We ran LAK on r²SCAN geometries on a Ga atom (with a share of the trapped electrons; neighbours O at 1.99, 2.05, 2.06 and 2.18 Å; nearest metal Ga at 2.64 Å; 1.58 Å from the defect) at an O vacancy with one H 2.1 Å away (charge -1; as H on metal; the missing O was bonded to 2 Ga and 1 Zn; the metals nearest to the vacant site are Ga at 1.6 Å, Zn at 1.9 Å, Ga at 1.9 Å, Ga at 2.7 Å and Zn at 3.4 Å) in amorphous 2:1:1 indium-gallium-zinc oxide (remark: such values missed their lab check; a learned potential made the glass; it may ionize in a larger cell; metals trap two of the electrons, and in HSE06 such forms are almost never as stable as charge +1) and found that its ⁷¹Ga quadrupole coupling constant (C_Q) is -16.5 MHz and its EFG tensor asymmetry is 0.47.
When the protolytic ligand substitution of RhF6(g) with (CH3)3CNH2(g) that produces Rh((CH3)3CNH)F5(g) and releases HF(g) is calculated with ωB97X-D3(BJ), the activation entropy at 298 K and 1 bar from separated reactants, quartet path is -134.5 J/(mol K) and the ZPE contribution to the activation enthalpy ΔH‡ from separated reactants, quartet path is -7.0 kJ mol⁻¹.
We ran ωB97M-V//ωB97X-D3(BJ) on the gas-phase ion-pair formation e⁻ + ScEt2(NH2) → ScEt2⁺ (rearranged) + NH2⁻ + e⁻ (remark: not checked against measurements) and found that its thermochemical threshold at 0 K is 9.04 eV.
We ran HSE06 on B on Al's site next to Sc on Al's site in wurtzite AlN (P63mc) (charge +1, spin 1/2, about Cs symmetry, nucleus: Al with 4 N at 1.87 to 1.93 Å, 1.93 Å from the atom with the most spin) and found that its quadrupole coupling constant C_Q(²⁷Al) is 6.27 MHz, its asymmetry parameter of the electric-field-gradient (EFG) tensor is 0.00, its N↑ − N↓ in the atom's Voronoi cell is 0.001 electrons, its PAW-sphere s spin population of the atom is -0.003 electrons, its PAW-sphere p spin population of the atom is -0.005 electrons and its atomic d spin population ρ_d (PAW sphere) is 0.004 electrons.
When a Zn atom (bonded to 3 O at 1.85 to 1.94 Å; 2.1 Å from the defect's centre; 1.5 Å into the amorphous In3GaZn2O8 from the interface) at an O vacancy (charge +2; 0.5 Å into the amorphous In3GaZn2O8 from the interface) in a stack of a-HfO2 on a-In3GaZn2O8 is calculated with HSE06 ΔSCF (remark: atoms' shifts narrowly missed their lab check; one small model of the interface; includes a wider rearrangement of the stack), the Zn 2p BE shift (reference: mean peak position inside the amorphous In3GaZn2O8, defect absent) is 1.28 eV.
We ran BEEF-vdW on rescaled rev-vdW-DF2 geometries on a layer of atomic F on the Si-terminated TaSi2(10-12) surface (9.8 F atoms/nm²) (remark: the same calculation in rev-vdW-DF2 missed its lab check on pure metals; the layer reconstructs the surface, and other reconstructions may be lower; metastable, as a structure with a displaced host atom lies lower) and found that its mean adsorption energy per adsorbed F atom with respect to gaseous HF minus 0.5 H2, negative = exothermic is -1.12 eV.
When a shorted capacitor of tetragonal (P4mm) BaTiO3 (001) between Pt(001) electrodes (17 cation planes thick, ending in BaO, fcc Pt strained to fit the film, abrupt single-domain model) is calculated with self-consistent HSE06 on r²SCAN+rVV10 geometries (remark: not checked against measurements; a hybrid is unreliable in the metal), the normal component of the electric field within the film (negative if directed against the polarisation) is 1.5 MV/cm.
We ran PBEsol at r²SCAN's lattice on the complex formed by interstitial H and P-site S in zincblende GaP (charge 0, C3v symmetry, local vibrational mode: the 2nd highest of 3 found about its light atoms, a bend or wag of H across its bond to Ga, 2-fold degenerate) and found that its ω_harm (64-site cell, 1 k-point) is 727 1/cm.
When an N atom (in H3N2; bonded to 2 H and N, and to W of the surface) of the adsorbed product of the step N2H4 → NHNH2* + H* (N2H4 dissociates at a bond to H) on W(110), with half a layer of O in threefold hollows (2×1) (coverage 0.88 per nm²) is calculated with RPBE ΔSCF on r²SCAN+rVV10 geometries (remark: its lab check passed, but had no case like this; the product may have lower forms), the E_B(N 1s) (E_F = 0, calibrated to one experimental line) is 400.80 eV.
We ran rev-vdW-DF2 on an ordered monolayer of the thiol C11H24OS (R-SH → RS* + ½ H2, R = 11-hydroxyundecyl) on pristine Ni(111) (5.5 molecules per nm², 2 per cell) (remark: this kind of calculation missed its lab check; such tilts were far too large) and found that its mean tilt angle θ of the tails relative to the surface normal is 22.5 degrees.
We ran BEEF-vdW on rev-vdW-DF2 geometries on an ordered monolayer of the carboxylic acid C5H10O2 (R-COOH → RCOO* + ½ H2, R = butyl) on bare WC(0001), ending in W (4.55 molecules per nm², 1 per cell) (remark: not checked against measurements; a carboxylate has bent over, and binds through its carbon too) and found that its SAM formation energy per molecule vs the unfunctionalized surface and gas-phase precursor (negative if exothermic) is -1.57 eV.
When the gas-phase dissociative electron attachment e⁻ + MoCpMe(CO) → MoMe(CO) + Cp⁻ is calculated with CCSD(T)//ωB97X-D3(BJ) (remark: not checked against measurements; some of this molecule's thresholds have a large triples correction; a ground state's spin is unsure), the thermochemical threshold at 0 K is 2.26 eV.
We ran r2SCAN on a regular Si-Si bond with an added Cl atom near the nitrided SiO2/Si(001) interface (1.2 Å into the Si from interface 1) (remark: one site in one model; shallow levels aren't counted) and found that its thermodynamically stable charge state with the Fermi level at the Si valence band maximum is 1 e and its q(E_F = E_C), Si is -1 e.
When an O atom (bonded to 1 In and 3 Zn at 1.92 to 2.28 Å) in a-InZnO (In:Zn = 1:2) (defect-free, quenched sample 5) is calculated with HSE06 on r²SCAN geometries (remark: such values missed their lab check; a learned potential made the glass), the nuclear quadrupole coupling constant C_Q of ¹⁷O is 4.40 MHz.
When an N vacancy with 2 F atoms added near the interface between Al2SiO5 and GaN(0001) (1.5 Å into the GaN from interface 1, the Ga face, (0001), of GaN against Al2SiO5) is calculated with HSE06 (remark: one site in one model), the net spin magnetic moment in charge state +1 is 0.00 μ_B.
We ran harmonic transition-state theory on rev-vdW-DF2 on the reaction NiCpN* → NiN* + (Cp)* on Al-terminated Ni2Al3(10-11) (remark: this method missed its lab check on barriers; the surface itself rearranges; only an estimate, as no saddle converged; further bonds break past the saddle) and found that its log10 of the forward rate constant in s⁻¹ at 200 °C is 3.2, its log10 of the forward rate constant in s⁻¹ at 300 °C is 4.9, its log10 of the forward rate constant in s⁻¹ at 400 °C is 6.1 and its base-10 logarithm of the per-site reverse rate constant in s⁻¹ at 300 °C and unit coverages is 11.1.